Computed values

## a-In–Ga–Zn–O with cation ratio In:Ga:Zn = 2:1:1, In atom (bonded to 5 O; 2.97 Å from the defect) at an O vacancy holding two H (charge 0; as two H on metals; the missing O was bonded to 2 Ga and 1 Zn; nearest metals Ga at 1.9 Å, Zn at 1.9 Å, Ga at 2.2 Å, Ga at 2.8 Å and In at 3.6 Å)
r²SCAN results
remark: such values missed their lab check, which had only other elements; a learned potential made the glass; includes a lasting rearrangement of the glass
¹¹⁵In C_Q: 188 MHz
asymmetry parameter η of the electric field gradient tensor: 0.42

## gas-phase ion-pair formation e⁻ + AlMe2(NHMe) → AlMe(NHMe)⁺ + CH3⁻ + e⁻
B2GP-PLYP-D3(BJ)//ωB97X-D3(BJ) results
remark: not checked against measurements
E$_{th}$ (thermochemical, 0 K): 9.80 eV

## adsorbed N$_2$O on fluorinated monoclinic-phase HfO$_2$(001) with a bridging F density of 7.6 nm⁻², undissociated, 0.95 molecules/nm²
r²SCAN+rVV10 results
remark: one of several forms of this termination; the surface is metastable, as it has a lower form
Bader net charge on the adsorbed molecule or its fragments: 0.02 e
vacuum level shift upon adsorption: -0.38 eV

## sinoite (disilicon dinitride oxide), O–vacancy defect pair (O$_{N}$–V$_{N}$), charge-state-specific ground-state geometry
HSE results
remark: the supercell may bias an open shell's anisotropy; not checked against measurements
thermodynamic transition level ε(0/-1) relative to the valence band maximum at a hydrostatic volumetric strain of -1.5%: 5.323 eV
thermodynamic transition level ε(0/-1) relative to the valence band maximum at a hydrostatic volumetric strain of +1.5%: 5.152 eV
(0/-1) charge transition level above the VBM at -2% biaxial strain in the (001) plane: 5.283 eV
(0/-1) charge transition level above the VBM at +2% biaxial strain in the (001) plane: 5.236 eV
defect level E(0/-1) − E$_v$, uniaxially stressed along [100] to -1% strain: 5.203 eV
defect level E(0/-1) − E$_v$, uniaxially stressed along [100] to +1% strain: 5.261 eV

## the gas-phase ion-pair formation e⁻ + Mg(vinyl)Cl → MgCl⁻ + C2H3⁺ + e⁻
r²SCAN-D4//ωB97X-D3(BJ) results
remark: not checked against measurements
E$_{th}$ (thermochemical, 0 K): 10.11 eV

## TiP2 (Pnma)
rev-vdW-DF2 results
remark: not checked against measurements
ΔG$_f$(200 °C) in the harmonic approximation, relative to solid Ti and black P: -0.856 eV/atom
ΔG$_f$(300 °C) in the harmonic approximation, relative to solid Ti and black P: -0.850 eV/atom
ΔG$_f$(400 °C) in the harmonic approximation, relative to solid Ti and black P: -0.845 eV/atom

## Al$_3$Ta (tantalum trialuminide) (I4/mmm, #139), (211)-oriented surface, outer planes as cut: Ta/Al/Al/Al at depths of 0.0/0.4/0.8/1.3 Å, axes: 3.8 × 3.8 × 8.6 Å
optB88-vdW//rev-vdW-DF2 results
remark: not checked against measurements
electron work function: 3.99 eV
measured: Al3Ta (phase not stated): work function 3 eV (1500 K, approximate)

## silicon-rich hydrogenated amorphous silicon nitride (SiN:H) with 13% H (modelled as Si52N56H16), reaction Si-N + H2O → Si-OH + H-N of one molecule with one Si-N bond, at one 1.81 Å bond picked for a low product, with the attacked Si bonded to 1 H, 2 N and 1 Si, and the leaving N to 3 Si at angles of 107° and 133° to the bond, before the molecule comes
r²SCAN+rVV10 results
remark: the glass is a bond-switching model
net Bader charge of the silicon atom under attack: 2.19 e
atoms-in-molecules (AIM) net charge of the leaving nitrogen: -2.30 e